Q: What does MACE-MPA-0 (machine-learned potential) give for zinc silicon nitride (P3m1)?
A: The C44 is 63.25 GPa, the highest Gamma-point phonon wavenumber of the calculated cell is 962.9 cm^-1, the Poisson's ratio (Hill) is 0.276, the isotropic aggregate V_P is 7.784 km/s, the shear sound speed (polycrystalline) is 4.332 km/s and the Debye temperature Θ_D from the average sound velocity is 648.6 K.